[WC] Au₃CuSn₄ [P3̄m1], +2.4% uniaxial deformation along [11̄00]: electronic density of states near the Fermi level (within about 0.2 eV) = 0.346 states/eV per atom
[r2SCAN meta-GGA] PtSb [P6₃/mmc], cell parameters taken from NiSb: electronic density of states near the Fermi level (within about 0.2 eV) = 0.301 states/eV per atom, average vF = 8.957 10⁵ m/s
[r2SCAN meta-GGA] BrLuPSn [R3m], -1.5% uniaxial deformation along [0001]: electronic density of states near the Fermi level (within about 0.2 eV) = 0.535 states/eV per atom, average vF = 2.616 10⁵ m/s
[DFT-LDA] MoSe₂Te₂Ti [P3m1], cell parameters taken from WMoSe₂Te₂: electronic density of states near the Fermi level (within about 0.2 eV) = 0.433 states/eV per atom
[PW91] CHgPd₃ [Pm3̄m]: electronic density of states near the Fermi level (within about 0.2 eV) = 0.710 states/eV per atom
[DFT-LDA] CoMnTi₂ [P4/mmm] (remark: doubtful): electronic density of states near the Fermi level (within about 0.2 eV) = 0.448 states/eV per atom
[DFT-LDA] Co₃Ru [C2/m]: electronic density of states near the Fermi level (within about 0.2 eV) = 1.643 states/eV per atom, average vF = 2.493 10⁵ m/s, spin polarization near the Fermi level = -9.69 %, largest local spin magnetic moment μ_spin = 1.026 μ_B
[r2SCAN meta-GGA] BaCuMnO₅Y [P4mm]: electronic density of states near the Fermi level (within about 0.2 eV) = 0.215 states/eV per atom, spin polarization near the Fermi level = 69.76 %, largest local spin magnetic moment μ_spin = 3.453 μ_B